Crystal; Symmetry; System; Functional; Remark; E_vac − E_CBM [eV]; measured
In₂TeSe; R3m, no. 160; 2D sheet, 3-layer; r2SCAN+D3(BJ); doubtful; 4.15; -
anatase TiO₂; -; (1 1 0) facet, film 5.3 angstroms in thickness; HSE; -; 3.76; TiO2 (anatase, I41/amd): electron affinity 4.1 eV (conduction band minimum relative to vacuum)
PdCdO₂; Pmna, no. 53; (1 1 0) facet, film 7.0 angstroms in thickness; GGA-PBE; -; 4.80; -
low quartz (SiO₂); -; (0001) facet, film 5.5 angstroms in thickness; GGA-PBEsol; -; 5.04; SiO2 (amorphous): electron affinity 0.9 eV (300 K, approximate)
BAlN₂; Pmn2₁, no. 31; (1 0 0) facet, film 4.2 angstroms in thickness; GGA-PBE; -; 2.98; -
ZnMgO₂; P4/mmm, no. 123; (1 1 0) facet, film 6.4 angstroms in thickness; PBEsol+U; -; 3.35; -
Zn₂CdSe₃; P3m1, no. 156; (112̄0) facet, film 8.3 angstroms in thickness; HSE06@PBE; -; 3.92; -
K2PtH4; I4/mmm; (100) surface, 11.4 Å film; LDA; -; 2.54; -
ZrHf₂Se₆; C2/m, no. 12; 2D sheet, 1-layer slab; PBE+D3(BJ); -; 5.04; -
wurtzite CdS; P63mc; (10-10) surface, 18.2 Å film; PBE+D3; -; 4.69; CdS (P63mc): electron affinity 4.5 eV (approximate value)
Ga₃PAs₂; Imm2, no. 44; (0 1 0) facet, film 11.8 angstroms in thickness; SCAN; -; 4.01; -
Ga2TeSe; -; sheet; r²SCAN; -; 3.71; -